First-principles data

compound  system  method  remark  result
C in place of one Ni atom 3.4 Å below the ferromagnetic Ni(100) surface  C relaxes off the site  rev-vdW-DF2  this method missed its lab check on pure metals  substitution energy (C taken from gaseous CH4 minus 2 H2, Ni returned to ferromagnetic solid Ni) 3.05 eV; segregation energy (from the like site 5.2 Å deep, negative if this site is favored) 0.03 eV
Hf_W substitutional defect in amorphous W2N  mean over sites  RPBE on r²SCAN geometries  not checked against measurements; a learned potential made the glass  substitution energy (against bulk Hf and bulk W) -0.64 eV
Pt in place of one Si atom 4.4 Å below the Si-terminated tetragonal WSi2(112) surface  -  r²SCAN+rVV10 on rescaled rev-vdW-DF2 geometries  the same calculation in rev-vdW-DF2 missed its lab check on pure metals  substitution energy (Pt taken from solid Pt, Si returned to solid Si) 2.12 eV
H in place of one Si atom 1.4 Å below the Si-terminated NiSi2(111) surface  H sits at the side of the vacancy, whose formation is included  r²SCAN+rVV10 on rescaled rev-vdW-DF2 geometries  the same calculation in rev-vdW-DF2 missed its lab check on pure metals  substitution energy (H taken from gaseous ½ H2, Si returned to solid Si) 1.55 eV; segregation energy (from the like site 4.6 Å deep, negative if this site is favored) 0.48 eV